Computed values

* RuSe2 [C2/m], +3.6% shear strain between [001] and [010]: rVV10 total energy per atom referenced to zero strain 5.141 meV atom⁻¹, τ 2.161 GPa
* LaCaSi2 [Amm2, orthorhombic]: r2SCAN electron-phonon mass enhancement parameter λ 0.486, mean free path of electrons at 300 K 4.026 nm
* TiZrHf2O8 [Cmm2, orthorhombic], biaxially strained by +1.2% in the (001) plane: r2SCAN calculated direct band gap 2.990 eV
* Bi2HfBaO8 [C2/m, monoclinic]: r2SCAN+D3(BJ)-ATM (remark: doubtful) static dielectric constant κ 20.0
* RbNaBr2 [R-3m]: r2SCAN average volume per atom 33.3 A^3/atom
* Al3CuNi2 [P-3m1, trigonal], keeping the Pd2CuAl3 lattice: MACE-MPA-0 (machine-learned potential) lowest optical-branch frequency at the BZ center (negative for an imaginary mode) 47.99 1/cm
* Co3Mn3Zr3Si2Ge [Imm2, orthorhombic]: MACE-MPA-0 (machine-learned potential) bulk elastic modulus 159 GPa
* ScInO3 [R32, rhombohedral]: PET-MAD-S 1.6+D3(BJ) (machine-learned potential) G_VRH 77.47 GPa, E_VRH 203.6 GPa, second-order elastic constant C11 308.7 GPa, second-order elastic constant C12 161.0 GPa, second-order elastic constant C13 119.2 GPa, second-order elastic constant C33 249.0 GPa
* Zr6Si2Al [P-62m, hexagonal]: PBEsol bulk elastic modulus 121 GPa
* LuHfB4 [Pmmm, orthorhombic]: r2SCAN bulk elastic modulus 220 GPa
* RuRh3 [I4/mmm]: HSE06 average volume per atom 13.4 A^3/atom
* Ag3O [P-31m, trigonal]: HSEsol electronic DOS in a window of about ±0.2 eV centered on the Fermi energy 0.039 states/eV per atom
* SnRh2Y [I4/mmm, tetragonal], under +1.5% shear between [110] and [001]: PET-OMAD-S (machine-learned potential) total energy per atom referenced to zero strain 0.871 meV atom⁻¹, τ 1.038 GPa
* CuMoTiHf [P4mm, tetragonal]: r2SCAN ΔEf -0.12 eV/atom
* Y2PtZn [Amm2]: HSE06 electronic DOS in a window of about ±0.2 eV centered on the Fermi energy 0.657 states/eV per atom, mean Fermi speed 3.886 10⁵ m/s
* ScNaTe2 [P-3m1, trigonal]: PBEsol electron effective mass 0.69 m_e
* Mo3W3Ag2O16 [C2, monoclinic]: PBEsol ΔEf -1.75 eV/atom
* MoV3Si2 [Fmm2, orthorhombic]: PBEsol room-temperature resistivity 61.6 μΩ-cm
* AgPt2Pd2La [Imm2, orthorhombic]: HSE06 ΔEf -0.76 eV/atom
* BaAuAs [P-6m2]: PET-OMat-S (machine-learned potential) G_VRH 26.44 GPa, E_VRH 68.04 GPa, second-order elastic constant C11 108.3 GPa, second-order elastic constant C12 43.82 GPa, second-order elastic constant C13 27.61 GPa, second-order elastic constant C33 75.96 GPa
* CaMgScAg3 [I4/mmm]: PET-OMAD-S (machine-learned potential) G_VRH 15.21 GPa, E_VRH 41.86 GPa, highest phonon frequency at q = 0 for the cell used in the calculation 222.6 1/cm, energy relative to the composition-weighted average of Ca2ScAg3 and Mg2ScAg3 in their P4/mmm forms 10.95 meV atom⁻¹, Poisson's ratio from the Hill-averaged bulk and shear moduli 0.376, aggregate compressional wave velocity VP 3.619 km/s
* B4PAsSb2 [Pmm2, orthorhombic]: r2SCAN calculated Eg 0.36 eV
* BaAs2 [P2_1/m, monoclinic]: MS0 ΔEf -0.88 eV/atom
* MgCd3Te4 [P3m1]: PBEsol lowest optical-branch frequency at the BZ center (negative for an imaginary mode) 23.30 1/cm